Computed values

Nb in place of one Si atom 2.6 Å below the Si-terminated MnP-type RhSi(011) surface, axes b < a < c / rev-vdW-DF2 / signed vertical distance of Nb above the clean slab's top atoms: -2.25 Å / off-site relaxation distance of niobium: 0.32 Å / nearest-neighbor Nb–Rh distance: 2.41 Å / nearest-neighbor Nb–Si distance: 2.86 Å / Bader charge of the niobium atom: 1.40 e / maximum host-atom displacement Δr_max: 0.51 Å